DFT results

Q: What does r2SCAN give for Sr2Ru3O8 [C2/m]?
A: The B/G ratio is 4.17, the speed of sound (longitudinal) is 5.47 km/s, the shear-wave speed c_s is 2.33 km/s, the v_m is 2.64 km/s, the Debye temp. is 327 K and the minimum phonon thermal conductivity is 0.98 W m-1 K-1.

Task: estimate the r2SCAN result for MoNiPt₆ [P4/mmm].
Answer: shear modulus 99.3 GPa, Young's modulus (Y) 264 GPa, lateral contraction ratio ν 0.33, mass per unit volume 18.6 g/cm³, bulk modulus 257 GPa and universal anisotropy index A^U 0.35

Q: What does r2SCAN shifted to the HSE06 gap give for Ca₅NpN₅ [C2/m]?
A: The refractive index extrapolated to infinite wavelength is 2.63, the electronic part of the relative permittivity (ε_el) is 6.91, the refractive index at 589 nm is 2.67, the long-wavelength refractive-index anisotropy is 0.080, the birefringence value (Δn) at λ = 589 nm is 0.458 and the energy at which direct absorption first reaches 1 per micrometre is 1.82 eV.

Task: estimate the r2SCAN+rVV10 result for TaSeS [P3m1].
Answer: electron occupation of the 5d subshell per tantalum atom 3.8, electron occupation of the 4p subshell per selenium atom 4.3, barycentre of the filled part of the Se 4p band referenced to the Fermi energy -3.80 eV, electron occupation of the 3p subshell per sulfur atom 4.4 and barycentre of the filled part of the S 3p band referenced to the Fermi energy -4.26 eV

Task: estimate the r2SCAN result for Gd3In [Pm-3m].
Answer: ⟨q_Bader⟩(Gd) 0.67 e and ⟨q_Bader⟩(In) -2.00 e

Task: estimate the r2SCAN+rVV10 result for BaSn3As3 [R-3].
Answer: absorption cross section per particle volume (C_abs/V) for a small sphere immersed in water, 400 to 700 nm 6.4 μm²/μm³ and absorption cross section per particle volume (C_abs/V) for a small sphere immersed in water, 700 to 1350 nm 4.5 μm²/μm³

Task: estimate the r2SCAN result for HfPd₂Ga₂ [Pmmn].
Answer: hafnium electric field gradient (V_zz) -16.7 ×10²¹ V/m², electric field gradient asymmetry η at the hafnium nucleus 0.26, magnitude of the Hf quadrupole coupling constant 1362 MHz and position of the highest-frequency peak in the hafnium NQR spectrum 290 MHz

Q: What does r2SCAN give for Fe₂Ni₅Pd₂ [C2/m]?
A: The enthalpy of formation is -0.06 eV atom⁻¹.

Task: estimate the r2SCAN+rVV10 shifted to the HSE06 gap result for Rb₂GeSe₃ [C2/m].
Answer: refractive index n_b at 589 nm 2.11, n(589 nm) at 19° from the a axis 2.23 and refractive index at 589 nm at 15° to the c axis 2.24

Q: What does r2SCAN give for Y₃AsSe₂ [Immm]?
A: The enthalpy of formation is -2.00 eV atom⁻¹.

Q: What does r2SCAN give for GeNb₂O₆ [R3m]?
A: The average volume per atom is 13.6 Å³/atom.

Task: estimate the r2SCAN result for Sr₂ErRuO₆ double perovskite (remark: 4f levels left out; 4f moments left out).
Answer: band gap pressure coefficient -4.9 meV/GPa, computed change in band gap per unit volumetric strain 0.76 eV, computed derivative of the smallest direct gap with respect to ln V 0.66 eV, normalized volume derivative of the magnetic moment, (V/M)(dM/dV) 0.11 and bulk modulus 155 GPa

Task: estimate the r2SCAN result for HfNb3Sn2C2 [P3m1].
Answer: ω_p 4.83 eV, √⟨v_F²⟩ 5.23 ×10⁵ m/s, ρ_0λ product 13.2 ×10⁻¹⁶ Ω m², minimum plasma energy ħω_p 2.80 eV, highest plasma frequency ω_p in any direction 5.57 eV and ρ_0λ along the best axis 10.3 ×10⁻¹⁶ Ω m²

Task: estimate the r2SCAN+rVV10 result for ThGeS₄ [I4₁/amd].
Answer: VB1–VB2 splitting 0.35 eV

Q: What does r2SCAN+rVV10 give for Ca₃BiTe [Cmce]?
A: The electron occupation of the 5p subshell per tellurium atom is 5.4 and the VBM-referenced center of mass of the occupied Te 5p partial DOS is -3.86 eV.

Task: estimate the r2SCAN result for Hf₂Cu₅Zn₅ [Pmmm].
Answer: ⟨q_Bader⟩(Hf) 1.61 e, ⟨q_Bader⟩(Cu) -0.50 e and ⟨q_Bader⟩(Zn) -0.14 e